Computed values

TASK on r2SCAN geometries run on Si-doped GaP (F-43m, 7.7×10²⁰ cm⁻³, 3.12% of Ga sites substituted), periodic array of neutral dopants, at the undoped r2SCAN lattice, no spin-orbit coupling (remark: not checked against measurements) finished: conduction valley offset ΔEL from the band edge (undoped host) = 0.232 eV, L-valley energy shift with respect to the CB edge due to doping = 0.073 eV, conduction band energy at the Γ point with respect to the CBM in the pristine host = 0.797 eV, doping-induced change in the conduction valley offset EΓ − Ec = 0.083 eV
r2SCAN run on GaP (F-43m) with 6.25% of the Ga atoms replaced by Si (1.5×10²¹ cm⁻³), periodic array of neutral dopants, at the undoped r2SCAN lattice, no spin-orbit coupling (remark: not checked against measurements) finished: conduction valley offset ΔEL from the band edge (undoped host) = 0.186 eV, L-valley energy shift with respect to the CB edge due to doping = -0.042 eV, conduction band energy at the Γ point with respect to the CBM in the pristine host = 0.485 eV, doping-induced change in the conduction valley offset EΓ − Ec = 0.069 eV
r2SCAN run on C-doped AlSb (F-43m, 5.4×10²⁰ cm⁻³, 3.12% of Sb sites substituted), periodic array of neutral dopants, at the undoped r2SCAN+rVV10 lattice, no spin-orbit coupling (remark: not checked against measurements) finished: conduction valley offset ΔEL from the band edge (undoped host) = 0.229 eV, L-valley energy shift with respect to the CB edge due to doping = -0.033 eV, conduction band energy at the Γ point with respect to the CBM in the pristine host = 0.626 eV, doping-induced change in the conduction valley offset EΓ − Ec = -0.020 eV
r2SCAN run on GaSb (F-43m) with 6.25% of the Sb atoms replaced by Ge (1.1×10²¹ cm⁻³), periodic array of neutral dopants, at the undoped r2SCAN+rVV10 lattice, no spin-orbit coupling (remark: not checked against measurements) finished: conduction valley offset ΔEL from the band edge (undoped host) = 0.195 eV, L-valley energy shift with respect to the CB edge due to doping = 0.024 eV, Δ-valley energy at 0.81 Γ–X relative to the CBM (undoped) = 0.559 eV, doping-induced shift of the conduction band valley at 0.81 of the way from Γ to X relative to the band edge = 0.037 eV